1. CuSc6TeSe in P-6: GGA-PBEsol aggregate compressional wave velocity VP 5.408 km/s, S-wave velocity of the polycrystalline material 3.115 km/s, Debye temperature from elastic constants 378.4 K
2. MoZr2B6 in P6/mmm, neutral vacancy on the Zr sublattice (V(Zr)), 27-site supercell, all Δμ = 0 relative to the elemental phases: SCAN+rVV10 (remark: doubtful: it includes the strain energy of another functional's geometry) formation enthalpy 3.74 eV
3. ordered Ba0.5Sr0.5Mg2 in F-43m, neutral native Sr interstitial (Sr(i)), supercell of 24 atoms: HSE average DOS within approximately ±0.4 eV of the Fermi level 0.649 states/eV per atom
4. NiCo3Se7S in Cm: r²SCAN+rVV10 average DOS within approximately ±0.4 eV of the Fermi level 0.510 states/eV per atom, energy relative to the composition-weighted average of Co3NiSe8 and Co3NiS8 in their C2/m forms 2.342 meV/atom
5. Co3MnMgO8 in C2, neutral He interstitial (He(i)), 26-site supercell, all Δμ = 0 relative to the elemental phases: GGA-PBEsol formation enthalpy 0.77 eV
6. V7Ti5(10-10) surface in P-3m1, 12.9 Å thick: HSE workfunction 3.98 eV
7. NbSe2 in Cm: r²SCAN average DOS within approximately ±0.4 eV of the Fermi level 0.710 states/eV per atom
8. ZnIrScY(110) surface in F-43m, 4.7 Å thick: HSE workfunction 3.12 eV